Calculated properties

Formula  Space group  System  Theory  Result
ordered Ta0.5Nb0.5Mo  Cmm2, no. 35  (010)-oriented surface, 9.2 Å film  HSE12  DOS within ~0.2 eV of E_F 0.630 states/eV per atom
TiVO4  Pmma  (110) surface, 4.0 Å film  GGA-PBEsol  net magnetic moment μ 0.08 μB per atom